VFeP (F4̄3m) by PET-OMat-S (machine-learned potential) => energy of formation -0.70 eV/atom
Mo2RhCu (P4mm) by PBEsol => energy of formation 0.13 eV/atom
GaAlSb2 (R3m) by LDA => energy of formation -0.14 eV/atom
TiAlN (I-4m2) by r2SCAN => energy of formation -0.86 eV/atom